First-principles data

According to r2SCAN-D4/SMD//B3LYP-D4, the reaction CH₃C(O)OOH + Si(CH₃)(OSiH₃)₃ → CH₃COOH + Si(OCH₃)(OSiH₃)₃ in aqueous solution (undissociated molecules at 1 mol/L in pure water, no explicit solvent) (remark: checked against only a few measurements) has a Gibbs energy of reaction at 25 °C of -312.7 kJ/mol.
At the LC-ωPBE-D3(BJ)/SMD//B3LYP-D4 level, the aqueous reaction H3PO4 + SiCl(OSiH3)3 → SiCl(OSiH3)2(OP(O)(OH)2) + SiH3(OH) (undissociated molecules at 1 mol/L in pure water, no explicit solvent) (remark: checked against only a few measurements) shows a Gibbs energy of reaction at 25 °C of 18.7 kJ/mol.
According to PBE0-D3(BJ)/SMD//B3LYP-D4, the reaction H₃PO₄ + Si₂H₆ → P(O)(OH)₂(OSiH₃) + SiH₄ in aqueous solution (undissociated molecules at 1 mol/L in pure water, no explicit solvent) (remark: checked against only a few measurements) has a Gibbs energy of reaction at 25 °C of -60.4 kJ/mol.
At the ωB97M-V/C-PCM//B3LYP-D4 level, the reaction SiF(OSiH₃)₃ + NH₃ → SiF(NH₂)(OSiH₃)₂ + SiH₃(OH) in aqueous solution (undissociated molecules at 1 mol/L in pure water, no explicit solvent) (remark: checked against only a few measurements) shows a Gibbs energy of reaction at 25 °C of 50.0 kJ/mol.
At the ωB97M-V/C-PCM//B3LYP-D4 level, the aqueous reaction H2O + H9N3O2Si3 (SMILES O[Si]1(O)N[SiH2]N[SiH2]N1) → Si(OH)3(NHSiH2NHSiH2NH2) (undissociated molecules at 1 mol/L in pure water, no explicit solvent) (remark: checked against only a few measurements) shows a Gibbs energy of reaction at 25 °C of -32.7 kJ/mol.
According to ωB97M-V/SMD//B3LYP-D4, the reaction Si(OCH₂CH₃)₄ + H₂O → CH₃CH₂OH + Si(OH)(OCH₂CH₃)₃ in aqueous solution (undissociated molecules at 1 mol/L in pure water, no explicit solvent) (remark: checked against only a few measurements) has a Gibbs energy of reaction at 25 °C of -14.6 kJ/mol and an electronic energy of reaction of 3.5 kJ/mol.
According to PBE0-D3(BJ)/SMD//B3LYP-D4, the reaction Br₂ + Al(OH)₂(SbH₂)(H₂O) → SbH₂Br + AlBr(OH)₂(H₂O) in aqueous solution (undissociated molecules at 1 mol/L in pure water, no explicit solvent) (remark: checked against only a few measurements) has a Gibbs energy of reaction at 25 °C of -301.0 kJ/mol.
At the LC-ωPBE-D3(BJ)/SMD//B3LYP-D4 level, the reaction H₂O + SiH(OH)₂(NHSiH₃) → SiH₃(NH₂) + SiH(OH)₃ in aqueous solution (undissociated molecules at 1 mol/L in pure water, no explicit solvent) (remark: checked against only a few measurements) shows a Gibbs energy of reaction at 25 °C of -34.2 kJ/mol.
At the LC-ωPBE-D3(BJ)/SMD//B3LYP-D4 level, the aqueous reaction CH3C(O)OOH + GeH(SiH3)3 → CH3COOH + GeH(SiH3)2(OSiH3) (undissociated molecules at 1 mol/L in pure water, no explicit solvent) (remark: checked against only a few measurements) shows a Gibbs energy of reaction at 25 °C of -408.0 kJ/mol.
According to r2SCAN-D4/SMD//B3LYP-D4, the reaction H₂O + Si(OH)₃(NHSiH₃) → SiH₃(NH₂) + Si(OH)₄ in aqueous solution (undissociated molecules at 1 mol/L in pure water, no explicit solvent) (remark: checked against only a few measurements) has a Gibbs energy of reaction at 25 °C of -40.4 kJ/mol.
At the DLPNO-CCSD(T)/CBS//B3LYP-D4 plus ωB97M-V/SMD solvation level, the Sn(OH)₃(OSn(OH)₃) → Sn(OH)₃(OC(O)(CH₃)) step in water (CH₃COOH consumed, Sn(OH)₄ produced) (undissociated molecules at 1 mol/L in pure water, no explicit solvent) (remark: checked against only a few measurements) shows a Gibbs energy of reaction at 25 °C of 16.2 kJ/mol.
According to DLPNO-CCSD(T)/CBS//B3LYP-D4 plus ωB97M-V/SMD solvation, the reaction Si(NH₂)₄ + H₂O₂ → NH₃ + Si(NH₂)₃(OOH) in aqueous solution (undissociated molecules at 1 mol/L in pure water, no explicit solvent) (remark: checked against only a few measurements) has a Gibbs energy of reaction at 25 °C of -36.5 kJ/mol.
At the ωB97M-V/C-PCM//B3LYP-D4 level, the aqueous reaction H3PO4 + InCl2(PH2)(H2O) → P(O)(OH)2(OInCl2(H2O)) + PH3 (undissociated molecules at 1 mol/L in pure water, no explicit solvent) (remark: checked against only a few measurements) shows a Gibbs energy of reaction at 25 °C of -6.9 kJ/mol.
According to DLPNO-CCSD(T)/CBS//B3LYP-D4 plus ωB97M-V/SMD solvation, the reaction H₂O + Si(OH)(OSiH₃)₃ → SiH₃(OH) + Si(OH)₂(OSiH₃)₂ in aqueous solution (undissociated molecules at 1 mol/L in pure water, no explicit solvent) (remark: checked against only a few measurements) has a Gibbs energy of reaction at 25 °C of 6.0 kJ/mol.
According to ωB97M-V/SMD//B3LYP-D4, the aqueous reaction H2O + SiH2(OH)(SnH3) → SiH2(OH)2 + SnH4 (undissociated molecules at 1 mol/L in pure water, no explicit solvent) (remark: checked against only a few measurements) has a Gibbs energy of reaction at 25 °C of -97.1 kJ/mol and an electronic energy of reaction of -80.4 kJ/mol.
At the PBE0-D3(BJ)/SMD//B3LYP-D4 level, the aqueous-phase conversion of Zr(OH)₃(OHf(OH)₃) and H₃PO₄ into P(O)(OH)₂(OHf(OH)₃) and Zr(OH)₄ (undissociated molecules at 1 mol/L in pure water, no explicit solvent) (remark: checked against only a few measurements) shows a Gibbs energy of reaction at 25 °C of -21.6 kJ/mol.
At the ωB97M-V/SMD//B3LYP-D4 level, the reaction HF + SiF(OH)₃ → H₂O + SiF₂(OH)₂ in aqueous solution (undissociated molecules at 1 mol/L in pure water, no explicit solvent) (remark: checked against only a few measurements; the continuum hydrates HF too weakly) shows a Gibbs energy of reaction at 25 °C of -28.8 kJ/mol and an electronic energy of reaction of -37.9 kJ/mol.
According to LC-ωPBE-D3(BJ)/SMD//B3LYP-D4, HCl + Zr(OH)₃(OHf(OH)₃) → HfCl(OH)₃ + Zr(OH)₄ (in water) (undissociated molecules at 1 mol/L in pure water, no explicit solvent) (remark: checked against only a few measurements) has a Gibbs energy of reaction at 25 °C of -37.2 kJ/mol.
At the ωB97M-V/C-PCM//B3LYP-D4 level, NH₂OH + Sn(OH)₃(OSn(OH)₃) → Sn(OH)₃(ONH₂) + Sn(OH)₄ (in water) (undissociated molecules at 1 mol/L in pure water, no explicit solvent) (remark: checked against only a few measurements) shows a Gibbs energy of reaction at 25 °C of 9.1 kJ/mol.
At the r2SCAN-D4/SMD//B3LYP-D4 level, the aqueous reaction H2O + GeHF(SiH3)2 → GeHF(OH)(SiH3) + SiH4 (undissociated molecules at 1 mol/L in pure water, no explicit solvent) (remark: checked against only a few measurements) shows a Gibbs energy of reaction at 25 °C of -31.5 kJ/mol.
At the r2SCAN-D4/SMD//B3LYP-D4 level, the aqueous reaction CH6O6Si4 (SMILES C[Si]12O[SiH]3O[SiH](O[SiH](O3)O1)O2) + HF → CH7FO6Si4 (SMILES C[Si]1(F)O[SiH]2O[SiH](O)O[SiH](O2)O1) (undissociated molecules at 1 mol/L in pure water, no explicit solvent) (remark: checked against only a few measurements; the continuum hydrates HF too weakly) shows a Gibbs energy of reaction at 25 °C of -83.4 kJ/mol.
At the ωB97M-V/C-PCM//B3LYP-D4 level, the reaction CH₃C(O)OOH + SiH(GeH₃)₂(SiH₃) → CH₃COOH + SiH(GeH₃)(SiH₃)(OGeH₃) in aqueous solution (undissociated molecules at 1 mol/L in pure water, no explicit solvent) (remark: checked against only a few measurements) shows a Gibbs energy of reaction at 25 °C of -404.6 kJ/mol.
At the ωB97M-V/C-PCM//B3LYP-D4 level, the aqueous reaction H2O2 + SiH(OH)(GeH3)2 → H2O + SiH(OH)(GeH3)(OGeH3) (undissociated molecules at 1 mol/L in pure water, no explicit solvent) (remark: checked against only a few measurements) shows a Gibbs energy of reaction at 25 °C of -452.2 kJ/mol.
At the ωB97M-V/SMD//B3LYP-D4 level, the aqueous reaction CH3C(O)OOH + Ge(SiH3)3(SiH2OH) → CH3COOH + Ge(SiH3)3(OSiH2OH) (undissociated molecules at 1 mol/L in pure water, no explicit solvent) (remark: checked against only a few measurements) shows a Gibbs energy of reaction at 25 °C of -436.3 kJ/mol and an electronic energy of reaction of -442.8 kJ/mol.